formula; space group; system; method; remark; surface energy [J/m²]
(11-22) Cs2TiSnW2O8(AsO4)2 surface; P3; -; DFT-r2SCAN; -; 0.52
(1 3 0) Zn7InCrSn3ON11 surface; Pmn2_1; treated as non-magnetic; DFT-r2SCAN; may be polar; 1.28
(10-15) Zr3B4N surface; P-6m2; -; DFT-r2SCAN; -; 2.68
(1 0 -1) KCaCdAlS4 surface; Pc; -; DFT-r2SCAN; -; 0.42
Ac3C4; Cmmm; (100) surface; DFT-r2SCAN; -; 0.93
Au8Si3 (gold silicide); Ibam; (3 2 1) face; DFT-r2SCAN; perhaps lowered by a distortion; 0.34
(1 0 2) Na2PrAsSeS3 surface; P2_1; -; r2SCAN+rVV10; -; 0.45
BaBi2O4 (barium bismuth oxide); R-3m; (0001) face; r2SCAN+rVV10; -; 0.16
Mn3FeSi4; R3; (01-12) surface; DFT-r2SCAN; -; 1.86
antiperovskite Ba3SnO; Pm-3m; (100) surface; r2SCAN+rVV10; -; 0.77
LiCu2AlS4 (lithium copper aluminum sulfide); I-4; (1 1 2) face; DFT-r2SCAN; -; 0.48
(0 0 1) LiAlSiTe4 surface; Pm; terminated at a different atomic plane; DFT-r2SCAN; may be polar; 0.28
Tl2Ni2O7; C2; (001) surface, no spin; r2SCAN+U; may be polar; 1.34
TaMo8Fe; P4/m; (201) surface; DFT-r2SCAN; -; 3.17
LaYSb2Se6; P21/c; (001) surface; DFT-r2SCAN; -; 0.30
NaVCl6; C2/c; (20-1) surface; r2SCAN+rVV10; perhaps lowered by a distortion; 0.23
(11-20) 15R-zinc sulphide surface; -; -; DFT-r2SCAN; -; 0.51
Li2Ti3Sb3 (lithium titanium antimonide); P6_3/mcm; (21-30) face; DFT-r2SCAN; -; 0.66
CaTiPd2Bi2; I-42d; (101) surface; DFT-r2SCAN; -; 0.97
(1 1 0) LiY2Mg2AlB12 surface; Pmc2_1; -; DFT-r2SCAN; -; 2.05
(01-15) Ba2SnSbN surface; R3m; -; r2SCAN+rVV10; may be polar; 0.52
(0 0 1) Ca6Al4Sb7As surface; Pm; -; DFT-r2SCAN; -; 0.53
AlGeTaO6; P42nm; (100) surface; DFT-r2SCAN; -; 1.35
(3 1 1) ordered Sn0.5Ge0.5 surface; F-43m; -; DFT-r2SCAN; -; 0.99